First-principles data

Task: estimate the rev-vdW-DF2 result for RhO(chd) adsorbed on Rh(211) (chd: 1,3-cyclohexadiene).
Answer: shortest bond from adsorbate Rh to surface Rh 2.59 Å, shortest bond from adsorbate C to surface Rh 2.14 Å, shortest bond from adsorbate O to surface Rh 1.88 Å, longest C-C bond length within the adsorbate 1.54 Å, Rh-C bond length within the adsorbate 2.14 Å and Rh-O bond length within the adsorbate 1.89 Å